We ran r²SCAN on InGa$_{2}$SbBi$_{2}$ [P3m1] ((0001)-plane biaxial strain: +1.5%) and found that its density of states within about 0.2 eV of the Fermi level is 0.058 states/eV per atom, its energy relative to the unstrained cell is 3.903 meV/atom and its mean in-plane stress, positive in tension is 1.293 GPa.

We ran RPBE on Zn$_{4}$SSe$_{2}$Te [C2/m] and found that its density of states within about 0.2 eV of the Fermi level is 0.119 states/eV per atom.

When ZrMoS4 [P-6m2] is calculated with vdW-DF (remark: doubtful), the density of states within about 0.2 eV of the Fermi level is 0.126 states/eV per atom.

We ran PBE on hcp copper [P6$_{3}$/mmc] and found that its density of states within about 0.2 eV of the Fermi level is 0.332 states/eV per atom and its mean Fermi velocity is 9.613 10⁵ m/s.

When Fe3Pt2Ni3 [P4mm] is calculated with rSCAN, the density of states within about 0.2 eV of the Fermi level is 0.646 states/eV per atom, the spin polarisation near the Fermi level is -54.88 % and the largest spin moment on one atom is 3.138 μB.

When a nanosheet of SnMoS$_{4}$ is calculated with PBE, the density of states within about 0.2 eV of the Fermi level is 0.409 states/eV per atom.

When LaTiAl$_{2}$O$_{6}$ [P$\bar{3}$m1] is calculated with r²SCAN, the density of states within about 0.2 eV of the Fermi level is 0.351 states/eV per atom, the spin polarisation near the Fermi level is 100 % and the largest spin moment on one atom is 0.936 μB.

We ran PBE on RuW$_{7}$ [Im$\bar{3}$m] (ε_[111] = -0.8%, uniaxial) and found that its density of states within about 0.2 eV of the Fermi level is 0.675 states/eV per atom.